- tetragonal Ca4Sn2N (I41/amd), (001) surface, 7.2 Å thick: DFT-PBEsol (remark: doubtful) density of states within about 0.2 eV of the Fermi level 0.645 states/eV per atom
- monoclinic Ga2Al3BSb5As (Cm): MACE-MPA-0 (machine-learned potential) shear modulus (Hill average) 24.81 GPa, Young's modulus (Hill average) 64.69 GPa, highest zone-centre vibration of the computed cell 423.2 cm⁻¹, energy of mixing from Ga2Al3BAs6 and Ga2Al3BSb6 in the Cm structure 13.24 meV/atom, Poisson's ratio (Hill average) 0.304, Vickers hardness (empirical estimate) 3.746 GPa
- InGaSSe (R3m), neutral In vacancy (next to 1 Ga and 3 S), 32-atom cell: r²SCAN+D3(BJ) net spin moment of the cell 0.991 μB, largest spin moment on one atom 0.138 μB
- Pb3Sn2Se2Te3 (C2/m), (100) surface, 12.8 Å film: PET-OMAD-S (machine-learned potential) surface energy 0.42 J/m2